r2SCAN predicts that YAl (space group Pm-3m) has an absolute ratio of negative- to positive-Grüneisen mode contributions to thermal expansion at room temperature, calculated with r²SCAN of 0.00 % and an orientationally averaged coefficient of linear thermal expansion α<sub>L</sub> at room temperature from fully quasiharmonic r²SCAN calculations of 13.3 ppm/°C. r2SCAN predicts that the (113) TiMoAl<sub>6</sub> surface (space group P4/mmm) has an E<sub>vac</sub> − E<sub>F</sub> of 4.26 eV. r2SCAN gives Ge<sub>2</sub>Te<sub>3</sub> (space group C2/c) a mass density of 4.84 g/cm³, an energy above the lowest-energy combination of other phases of 4 meV/atom and an E<sub>coh</sub> of 2.97 eV per atom. Boltzmann equation in r2SCAN gives SrZn<sub>2</sub>O<sub>3</sub> (space group Immm) an off-diagonal share of the lattice thermal conductivity at room temperature from r2SCAN Boltzmann transport of 9.72 %, a lattice thermal conductivity anisotropy ratio κ<sub>max</sub>/κ<sub>min</sub> at room temperature (BTE, r2SCAN) of 1.21, a lattice thermal conductivity along the least conductive direction at room temperature (r2SCAN) of 4.13 W m-1 K-1, an average phonon broadening relative to mode frequency at room temperature from the BTE with the r2SCAN functional of 4.98 % and an orientation-averaged phonon thermal conductivity at room temperature from r²SCAN Boltzmann transport calculations of 4.55 W m-1 K-1.